First-principles data

crystal & space group & case & method & remark & result \\
\hline
Au₅Mo & Cmmm & - & BEEF-vdW & not the ground state & formation energy per atom 0.3 eV per atom \\
SnH3BrClF & Pnma & - & HSE06+D3(BJ) & without LO-TO splitting & highest optical phonon frequency at Γ 2031 cm⁻¹ \\
TlSr₃ & P4/mmm & - & PET-OMat-S (machine-learned potential) & - & softest optical mode frequency at q = 0 (negative if unstable) 43.96 cm⁻¹ \\
CdAu₆ & R3̄ & - & PBEsol & - & density of electronic states g(E) within roughly 0.2 eV on either side of the Fermi level 0.270 states/eV per atom \\
AlGaSTeSe & P1 & biaxial ε∥ = -1.5%, (100) plane & SevenNet-0+D3(BJ) (machine-learned potential) & - & E_strain 2.913 meV per atom; direction-averaged in-plane stress σip (positive for tension) -1.275 GPa \\
W₂TaSiGe & Pmc2₁ & - & PBEsol & - & density of electronic states g(E) within roughly 0.4 eV on either side of the Fermi level 0.612 states/eV per atom \\
ordered Sn₀.₅Ge₀.₅S & P4/mmm & - & SevenNet-l3i5 (machine-learned potential) & - & formation energy per atom -0.3 eV per atom \\
Ni₉Fe₂Cr & P4/mmm & - & MACE-MPA-0 (machine-learned potential) & without LO-TO splitting & highest optical phonon frequency at Γ 264 cm⁻¹ \\
Ti5MoCo4 & P4/mmm & +2.25% biaxial strain in the (001) plane & SevenNet-0 (machine-learned potential) & - & E_strain 5.272 meV per atom; direction-averaged in-plane stress σip (positive for tension) 2.700 GPa \\
Pt₄TaCa₂Si₃ & P4̄m2 & - & r2SCAN & - & B0 143 GPa \\
LuLa₃Mg₂O₈ & Amm2 & - & LAK & - & calculated smallest valence-to-conduction band gap at the same k-point 3.348 eV \\
InAlHgSe₂Te₂ & C2 & - & SCAN & doubtful: it includes the strain energy of another functional's geometry & formation energy per atom -0.5 eV per atom \\
GeO₂ & Pbca & - & r2SCAN & - & effective mass of electrons 0.26 mₑ \\
Co₂B & I4/mcm & - & PBEsol & - & B0 286 GPa \\
KH₂OCl & Pmma & - & PBEsol & - & density 1.701 g cm⁻³; mean nearest-neighbor separation 1.566 Å; a 7.886 Å; b lattice parameter 4.362 Å; unit-cell edge length c 5.252 Å; average K-site bond length (2 nearest neighbors) 2.726 Å \\
Pb₃SnO₆ & R3 & - & rev-vdW-DF2 & - & formation energy per atom -1.4 eV per atom \\